In3Al2N4Sb [R3m], 3 GPa by r2SCAN meta-GGA → volume per atom 16 A^3/atom